Simulation summary

gaseous TeO3⁻, doublet, anion of: tellurium trioxide / ωB97X-D3(BJ) / ZPE 0.198 eV
initially bare CoSi2(111), ending in a Si-Co-Si trilayer, after adsorbing 8.2 F per nm², surface area of 1.10 nm² per cell / r2SCAN+rVV10 / broken back-bond count per simulation cell 0.0
amorphous SiO$_{2}$ with a methylated surface, used as a model of SiOCH, having 2.8 Si-CH$_{3}$ and 1.4 OH per square nanometer, reaction Ru(dmbd)(CO)3 → Ru(dmbd)(CO)2* + CO (Ru(dmbd)(CO)3 = tricarbonyl(2,3-dimethylbutadiene)ruthenium), A = 1.45 nm², P = 10 Pa / transition-state theory on r2SCAN+rVV10 (remark: this method missed its lab check on sticking probabilities; one patch of a glass that a learned potential made; the slab may have a lower form) / log10 of the net rate per site in s⁻¹ at 150 °C, ignoring competing reactions -13.4 / log10 of the net rate per site in s⁻¹ at 250 °C, ignoring competing reactions -11.2 / log10 of the net rate per site in s⁻¹ at 350 °C, ignoring competing reactions -9.6 / log10 of the net rate per site in s⁻¹ at 450 °C, ignoring competing reactions -8.5
clean α-Al$_{2}$O$_{3}$(0001) surface, C atom (in C4H12NSi; bonded to 2 H, N and C; one of 2 alike) of reacted SiH3(NEt2) (split into C4H12NSi (on Al and O) and H (on Al)), at a coverage of 0.73/nm² / PBEsol ΔSCF on r2SCAN+rVV10 geometries (remark: not checked against measurements; other products may be lower) / core-level C 1s binding-energy shift (relative to C bonded to 2 H, N and C in gaseous SiH3(NEt2)) -0.37 eV
MgF$_{2}$(110) surface, ligand transfer F* + Si(CH3)4 → CH3* + SiF(CH3)3, which hands CH3 to a top Mg atom (originally bonded to 5 F), surface area of 1.58 nm² per cell / r2SCAN+rVV10 (remark: the ligand ends on another atom) / reaction ZPE change, ΔZPE_rxn (separated products minus separated reactants) -0.04 eV
protolysis reaction TiF4(g) + (CH3)2NNH2(g) → Ti(CH3N(CH3)NH)F3(g) + HF(g) / transition-state theory with Eckart tunneling on ωB97M-V//ωB97X-D3(BJ) (remark: this method missed its lab check on rates) / common logarithm of the limiting high-pressure reaction probability per collision at 100 °C -9.2 / common logarithm of the limiting high-pressure reaction probability per collision at 200 °C -8.4 / common logarithm of the limiting high-pressure reaction probability per collision at 300 °C -7.9 / common logarithm of the limiting high-pressure reaction probability per collision at 400 °C -7.5
wurtzite GaN doped with Ge (12.5% of cation sites), charge-compensated by cation vacancies (4.17% of cation sites), no applied stress, one SQS realization with cell contents Ga$_{40}$Ge$_{6}$N$_{48}$, uniformly poled (one domain) / HSE06 (remark: the same calculation in r2SCAN+rVV10 missed its lab check) / piezoelectric coefficient d$_{33}$ 2.8 pm/V / piezoelectric coefficient d$_{31}$ -1.3 pm/V / piezoelectric coefficient d$_{15}$ -3.1 pm/V / effective thin-film piezoelectric constant d33,f, clamped in plane, along c 2.13 pm/V
reaction Ni(CH3CH(CH2)CH3)Cl* → Ni(CH3C(CH2)CH3)Cl* + H* on Al/Ni-terminated NiAl(110) / optB88-vdW//rev-vdW-DF2 (remark: this method puts whole depositions too far uphill) / reaction energy at infinite separation of the adsorbed species -0.28 eV